Calculated properties

Calculations on the interface between Pd (111) and TeO2 (100) (paratellurite structure) with r2SCAN+rVV10 with HSE06 band edges yield a Schottky barrier Φn of 2.31 eV.
With HSE06 hybrid DFT, we obtain for O_i at the NiSi(101)/Si(111) interface (areal density 1.95 × 10¹⁴ cm⁻²) (remark: another sort of site lies lower; an idealized interface; the same calculation in r2SCAN failed its lab check) a ΦBn of 0.52 eV and a ΦBp of 0.64 eV.
Calculations on Fm-3m Ag(111) on Pca21 ZrO2(210) with r2SCAN+rVV10 with HSE06 band edges (remark: this method failed a lab check: a barrier's change between two metals on one substrate) yield a Schottky barrier Φn of 1.96 eV and a Schottky barrier Φp of 3.54 eV.
With r2SCAN with HSE06 band edges, we obtain for the interface between PtSi and BeTe (001) (remark: this method failed a lab check: a barrier's change between two contacts on one III–V crystal; this method failed a lab check: a barrier's change between two nitrides or other such compounds on Si or Ge) a Schottky barrier Φn of 2.01 eV and a Schottky barrier Φp of 0.40 eV.
Calculations on the interface between TaB and β-Ga2O3 (001) with r2SCAN with HSE06 band edges (remark: this method failed its lab check) yield a Schottky barrier Φn of -0.05 eV and a Schottky barrier Φp of 4.23 eV.
With r2SCAN with HSE06 band edges, we obtain for the interface between Ta2C and c-BN (001) (remark: this method failed its lab check) a Schottky barrier Φn of 2.82 eV and a Schottky barrier Φp of 2.96 eV.
Calculations on cubic YZn (110)/tetragonal CaCrO4 (101) with r2SCAN+rVV10 with HSE06 band edges (remark: this method failed a lab check: a barrier's change between two metals on one substrate) yield a Schottky barrier Φn of 0.20 eV and a Schottky barrier Φp of 3.36 eV.
Calculations on the interface between NiSi and Si (111), with B segregated at the interface with r2SCAN with HSE06 band edges (remark: this method failed its lab check) yield a Schottky barrier Φn of 0.81 eV and a Schottky barrier Φp of 0.31 eV.
With r2SCAN with HSE06 band edges, we obtain for the interface between TaSi2 and Si (111), with Sn segregated at the interface (remark: this method failed its lab check) a Schottky barrier Φn of 0.43 eV and a Schottky barrier Φp of 0.69 eV.
Calculations on the interface between Mo2N and Si (001) with r2SCAN with HSE06 band edges (remark: this method failed its lab check) yield a Schottky barrier Φn of 0.52 eV and a Schottky barrier Φp of 0.60 eV.
With r2SCAN with HSE06 band edges, we obtain for the interface between ZrCu5 and GaN (10-10) (remark: this method failed its lab check) a Schottky barrier Φn of 0.58 eV and a Schottky barrier Φp of 2.57 eV.
Calculations on hexagonal Ho (10-10)/SiO2 (101) (P4_32_12) with r2SCAN+rVV10 with HSE06 band edges (remark: this method failed a lab check: a barrier's change between two metals on one substrate; 4f levels left out) yield a Schottky barrier Φn of 2.14 eV and a Schottky barrier Φp of 5.45 eV.